First-principles data

formula	symmetry	system	method	remark	log₁₀(N_vac/N_host) for a trapped S fraction of 0.5 at T = 100 °C	log₁₀(N_vac/N_host) for a trapped S fraction of 0.5 at T = 400 °C	log₁₀(N_vac/N_host) for a trapped S fraction of 0.5 at T = 800 °C
TiAl3	I4/mmm	S trapped at a vacancy of Al, the lowest of the inequivalent Al sites	r²SCAN	not checked against measurements	-63.2	-35.4	-22.5
TiAlN2	I4_1/amd	sulfur trapped by the titanium vacancy	PBEsol on rescaled r²SCAN geometries	not checked against measurements; the small cell strains the interstitial, raising its energy; the lone vacancy reconstructs, with one Al atom moved from its own site to a site of Ti	-22.8	-12.6	-7.8